Calculated properties

* Na5MnO4 (Pmn21): r2SCAN+U ⟨q_Bader⟩(Na) 0.84 e, ⟨q_Bader⟩(Mn) 1.59 e, ⟨q_Bader⟩(O) -1.45 e
* ZnGa3Al4 (Imm2, No. 44): r2SCAN ⟨q_Bader⟩(Zn) -0.69 e, ⟨q_Bader⟩(Ga) -0.61 e, ⟨q_Bader⟩(Al) 0.63 e
* NaLiPtF6 (P-31c, No. 163): r2SCAN ⟨q_Bader⟩(Na) 0.90 e, ⟨q_Bader⟩(Li) 0.94 e, ⟨q_Bader⟩(Pt) 2.01 e, ⟨q_Bader⟩(F) -0.64 e
* Pd3Cu7 (C2/m, No. 12): r2SCAN ⟨q_Bader⟩(Pd) -0.35 e, ⟨q_Bader⟩(Cu) 0.15 e
* BiSc2MoO8 (Cmmm, No. 65): r2SCAN ⟨q_Bader⟩(Bi) 2.35 e, ⟨q_Bader⟩(Sc) 2.15 e, ⟨q_Bader⟩(Mo) 2.86 e, ⟨q_Bader⟩(O) -1.19 e
* RbNaSrCl4 (P21/m): r2SCAN+rVV10 ⟨q_Bader⟩(Rb) 0.87 e, ⟨q_Bader⟩(Na) 0.87 e, ⟨q_Bader⟩(Sr) 1.63 e, ⟨q_Bader⟩(Cl) -0.84 e
* Pd7Ga (Fm-3m): r2SCAN ⟨q_Bader⟩(Pd) -0.10 e, ⟨q_Bader⟩(Ga) 0.68 e
* Y3IrAg (Fmmm, No. 69): r2SCAN ⟨q_Bader⟩(Y) 1.46 e, ⟨q_Bader⟩(Ir) -2.65 e, ⟨q_Bader⟩(Ag) -1.72 e
* W3FeB3 (Cmcm, No. 63): r2SCAN ⟨q_Bader⟩(W) 0.84 e, ⟨q_Bader⟩(Fe) 0.04 e, ⟨q_Bader⟩(B) -0.85 e
* CaBiO3 (C2/m): r2SCAN ⟨q_Bader⟩(Ca) 1.62 e, ⟨q_Bader⟩(Bi) 2.26 e, ⟨q_Bader⟩(O) -1.29 e
* Dy3Fe2Si3 (Cmcm, No. 63): r2SCAN ⟨q_Bader⟩(Dy) 1.45 e, ⟨q_Bader⟩(Fe) -0.33 e, ⟨q_Bader⟩(Si) -1.23 e
* Na2Pu2TiSe6 (C2/m, No. 12): r2SCAN+rVV10 ⟨q_Bader⟩(Na) 0.86 e, ⟨q_Bader⟩(Pu) 1.71 e, ⟨q_Bader⟩(Ti) 1.77 e, ⟨q_Bader⟩(Se) -1.15 e
* Ta2Nb4C3As3 (C2/c, No. 15): r2SCAN ⟨q_Bader⟩(Ta) 1.66 e, ⟨q_Bader⟩(Nb) 1.47 e, ⟨q_Bader⟩(C) -1.91 e, ⟨q_Bader⟩(As) -1.15 e
* SrPdPtAl2 (P4/nmm, No. 129): r2SCAN ⟨q_Bader⟩(Sr) 1.41 e, ⟨q_Bader⟩(Pd) -1.67 e, ⟨q_Bader⟩(Pt) -3.07 e, ⟨q_Bader⟩(Al) 1.67 e
* Pt2CuIn4 (R-3m): r2SCAN ⟨q_Bader⟩(Pt) -1.22 e, ⟨q_Bader⟩(Cu) -0.11 e, ⟨q_Bader⟩(In) 0.64 e
* Ba2NiMnClF7 (P21/m, No. 11): r2SCAN+U ⟨q_Bader⟩(Ba) 1.73 e, ⟨q_Bader⟩(Ni) 1.44 e, ⟨q_Bader⟩(Mn) 1.62 e, ⟨q_Bader⟩(Cl) -0.76 e, ⟨q_Bader⟩(F) -0.82 e
* Sr3Mn2TiO9 (P-3m1, No. 164): r2SCAN+U ⟨q_Bader⟩(Sr) 1.62 e, ⟨q_Bader⟩(Mn) 2.03 e, ⟨q_Bader⟩(Ti) 2.35 e, ⟨q_Bader⟩(O) -1.25 e
* germanium ditelluride (Ibam, No. 72): r2SCAN+rVV10 ⟨q_Bader⟩(Ge) 0.45 e, ⟨q_Bader⟩(Te) -0.22 e
* Cu3GaF8 (P21, No. 4): r2SCAN+U ⟨q_Bader⟩(Cu) 1.25 e, ⟨q_Bader⟩(Ga) 2.19 e, ⟨q_Bader⟩(F) -0.74 e
* BiCrSbO6 (P42nm): r2SCAN+U ⟨q_Bader⟩(Bi) 2.28 e, ⟨q_Bader⟩(Cr) 1.95 e, ⟨q_Bader⟩(Sb) 3.05 e, ⟨q_Bader⟩(O) -1.21 e
* TiFeCuSn (F-43m, No. 216): r2SCAN ⟨q_Bader⟩(Ti) 1.22 e, ⟨q_Bader⟩(Fe) -0.53 e, ⟨q_Bader⟩(Cu) -0.47 e, ⟨q_Bader⟩(Sn) -0.22 e
* IrZn4Ga (C2/c): r2SCAN ⟨q_Bader⟩(Ir) -1.17 e, ⟨q_Bader⟩(Zn) 0.22 e, ⟨q_Bader⟩(Ga) 0.29 e
* Pd8Bi2Se (Immm, No. 71): r2SCAN ⟨q_Bader⟩(Pd) -0.14 e, ⟨q_Bader⟩(Bi) 0.60 e, ⟨q_Bader⟩(Se) -0.09 e
* ordered Sr0.5Ca1.5Ga (Pmc21, No. 26): r2SCAN ⟨q_Bader⟩(Sr) 1.20 e, ⟨q_Bader⟩(Ca) 1.24 e, ⟨q_Bader⟩(Ga) -2.46 e
* Sc4CoRh2Ga (R-3m, No. 166): r2SCAN ⟨q_Bader⟩(Sc) 1.52 e, ⟨q_Bader⟩(Co) -1.12 e, ⟨q_Bader⟩(Rh) -1.93 e, ⟨q_Bader⟩(Ga) -1.10 e
* LaCo2Zn9 (I41/amd, No. 141): r2SCAN ⟨q_Bader⟩(La) 1.48 e, ⟨q_Bader⟩(Co) -0.28 e, ⟨q_Bader⟩(Zn) -0.10 e
* K2AgMnBr6 (P21/c): r2SCAN+U+rVV10 ⟨q_Bader⟩(K) 0.86 e, ⟨q_Bader⟩(Ag) 0.63 e, ⟨q_Bader⟩(Mn) 1.38 e, ⟨q_Bader⟩(Br) -0.62 e
* WGe2 (Pnma): r2SCAN ⟨q_Bader⟩(W) 0.46 e, ⟨q_Bader⟩(Ge) -0.23 e
* GdRh2 (Fd-3m): r2SCAN ⟨q_Bader⟩(Gd) 1.49 e, ⟨q_Bader⟩(Rh) -0.74 e
* Tl3Er2SbS6 (C2/m, No. 12): r2SCAN+rVV10 ⟨q_Bader⟩(Tl) 0.61 e, ⟨q_Bader⟩(Er) 1.95 e, ⟨q_Bader⟩(Sb) 1.31 e, ⟨q_Bader⟩(S) -1.17 e
* NaMn3(CO3)4 (R32): r2SCAN+U ⟨q_Bader⟩(Na) 0.91 e, ⟨q_Bader⟩(Mn) 1.72 e, ⟨q_Bader⟩(C) 2.39 e, ⟨q_Bader⟩(O) -1.30 e
* LaMo6Te8 (R-3): r2SCAN+rVV10 ⟨q_Bader⟩(La) 1.71 e, ⟨q_Bader⟩(Mo) 0.57 e, ⟨q_Bader⟩(Te) -0.64 e